crystal	system	theory	remark	overall barrier (largest rise from any state to a later one, desorption included) [eV]
amorphous SiO2 (4.1 OH/nm²)	etch step (*O)2SiF2 + HF(g) + HF(g) → (*O)SiF3 + *OH + HF(g) (HF breaking the Si-O back bond, with a second HF as the proton's relay), 1.45 nm² cell, Si site starting with 1.58 and 1.58 Å bonds to F and 1.59 and 1.61 Å bonds to O	HSE06-D3(BJ)//r2SCAN+rVV10	r2SCAN+rVV10 missed its lab check on barriers; a better way to the gas may need less; one patch of a glass that a learned potential made; one site of one small amorphous model; the reference surface relaxed to a lower form; the surface is metastable, as it has a lower form	0.98
Cl-covered Si(001)-2×1	reaction GeH4(g) + Cl* → GeH3* + HCl(g) (exchange with a surface group; the two bonds swap partners) at a surface Si atom, 2.36 nm² supercell	r2SCAN+rVV10	not checked against measurements; includes a rearrangement after desorption	1.84
monoclinic HfO2(-111), hydroxylated (2.3 nm⁻² terminal OH, 2.3 nm⁻² bridging OH, 2.3 nm⁻² H2O)	etch step *Hf + *OH + HF(g) → *Hf-F + H2O(g) (HF turning OH into H2O), 1.31 nm² supercell	HSE06-D3(BJ)//r2SCAN+rVV10	not checked against measurements; a better way to the gas may need less	1.07